DFT results

With r2SCAN+rVV10, we obtain for a (110)-oriented Zr2VN2 surface [C2/m] (thickness t = 8.2 Å) (remark: doubtful: it includes the strain energy of another functional's geometry) an E_surf of 2.98 J/m2.
Calculations on a neutral N interstitial in Ca5InSi2 [Fmmm] (supercell size: 32 atoms) with r2SCAN+SOC yield an electronic DOS in a window of about ±0.4 eV centered on the Fermi energy of 0.520 states/eV per atom.
With r2SCAN+rVV10, we obtain for a substitutional Cd impurity at the Al site in NbNiAl2 [P4/mmm] (1/16 substitution) a substitutional energy of 1.46 eV.
Calculations on a (110)-oriented Sr2Ir surface [Fm-3m] (thickness t = 12.6 Å) with DFT-HSE06 yield a theoretical E_gap of 0.00 eV.